DFT results

HSE12s+SOC predicts that a sheet of AgBrCl in P21/m (1 layer) has a density of states within about 0.2 eV of the Fermi energy of 0.923 states/eV per atom.
LDA gives an Ir2Co(001) slab in C2/m, no. 12 (t_film = 12.0 Å) a magnetic moment per atom of 0.5 μB/atom.
LDA predicts that Co2RhNiAgAl5 in Amm2, no. 38 (remark: doubtful: it includes the strain energy of another functional's geometry) has an excess enthalpy over a mechanical mixture of Amm2 Co2RhNi2Al5 and Amm2 Co2RhAg2Al5 of 4.855 meV atom⁻¹.
r2SCAN+rVV10 predicts that MnNiF6 in R-3, no. 148 has a largest local spin magnetic moment μ_spin of 2.651 Bohr magnetons.
r2SCAN gives the (11-20) surface of CsScGeBr6 in P312 (3.5 Å film) an average nearest-neighbor distance ⟨d_NN⟩ of 2.603 angstrom, a slab thickness d between the centres of the outermost atoms of 3.478 angstrom and a minimum interatomic distance of 2.444 angstrom.
PET-MAD-S 1.6+D3(BJ) (machine-learned potential) gives YClBr2 in C2/m, no. 12 a ΔH_f of -2.5 eV per atom.
r2SCAN gives substitutional calcium on the barium site in BaAgSi in P213, no. 198 (1/8 substitution) a density of states within about 0.4 eV of the Fermi energy of 0.483 states/eV per atom.
HSE12s predicts that a CrCuAl(110) slab in P4/nmm, no. 129 (t_film = 8.3 Å) has a work function Φ of 5.0 eV.
HSE06 predicts that a Cd2SnGeP4(100) slab in I-4, no. 82 (t_film = 8.7 Å) has a computed electronic band gap of 1.3 eV.
r2SCAN predicts that substitutional bismuth on the arsenic site (9-fold site) in CaRh6As4 in P-6m2, no. 187 (1/12 substitution) has a density of states within about 0.4 eV of the Fermi energy of 0.465 states/eV per atom.
HSE06 predicts that a ScSbO4(001) slab in P21/c, no. 14 (t_film = 10.5 Å) has a computed E_g (direct) of 3.869 eV.
HISS gives Zn substituting for Ag (next to 6 Ag and 6 Al) in NiAg2Al5 in R3m (1 in 8) a density of states within about 0.4 eV of the Fermi energy of 0.291 states/eV per atom.
PBEsol gives a neutral Si vacancy (site 3 of 3) in Ca2Ni3AlSi4 in P-4m2 (30-atom cell, from the pure elements) a formation energy E_f of 2.0 eV.
r2SCAN+rVV10 predicts that a 2D sheet of W3MoS7Se in Pm, no. 6 (1L nanosheet) has a computed electronic band gap of 1.8 eV.
PBEsol predicts that Ba2Ca3Ag2 in C2/m, no. 12 has a bulk modulus B_0 of 21 GPa.
HSE06 gives a 2D sheet of InSbS4 in P2/m, no. 10 (3 monolayers) a computed electronic band gap of 1.2 eV.